Formula & Symmetry & System & Method & Result \\
\hline
wurtzite-derived zinc titanium nitride & - & substitutional In impurity at the Ti site, 1 in 8 & r2SCAN+D3(BJ)-ATM & ΔE$_{sub}$ 5.73 eV \\
Bi$_4$Se$_3$O$_4$ & Amm2, orthorhombic & - & r²SCAN & lattice parameter a 8.361 Å; length of lattice vector b 11.78 Å; lattice parameter c 13.30 Å \\
Fe2Si & P-3m1 & Bi substituting for Si, 1 in 12 & r²SCAN & density of states within about 0.4 eV of the Fermi energy 0.656 states/eV per atom; DOS spin polarization near E$_F$ -33.65 %; total magnetic moment per cell 49.68 μ_B; largest on-site spin moment 2.793 μ_B \\
MgTiAu4 & Cmmm & - & r²SCAN & ΔH$_f$ -0.52 eV/atom \\
SrMnNiAs$_2$ & I$\bar{4}$m2, tetragonal & - & GGA-PBEsol & total magnetic moment per atom 0.58 μB per atom \\
CdHg$_2$Se$_2$Te (100) surface & Cmc2$_1$, orthorhombic & 6.6 Å film & LDA & calculated electronic band gap 1.46 eV \\
VMoC & P3m1, trigonal & neutral Mo-site vacancy, 27-atom cell & vdW-DF-cx & density of states within about 0.4 eV of the Fermi energy 0.567 states/eV per atom \\
AgPd$_5$Cd$_2$ & I4/mmm, tetragonal & - & GGA-PBEsol & density of states within about 0.4 eV of the Fermi energy 0.633 states/eV per atom \\